First-principles data

Nb2WMoSe8 [P3m1, trigonal], neutral selenium monovacancy (site 4 of 8), 36 atoms/cell / rev-vdW-DF2 / mean density of states in a window of roughly ±0.4 eV centred on EF: 0.426 states/eV per atom